## Gd2TiRuO7 [Fd-3m, no. 227], disordered solid solution
r²SCAN results
total spin moment per atom: 0.00 μ_B/atom

## Ni0.5Mn0.5O [Fm-3m, no. 225], disordered solid solution
r2SCAN+U results
total spin moment per atom: 0.00 μ_B/atom
excess volume relative to Vegard's law: -0.1 %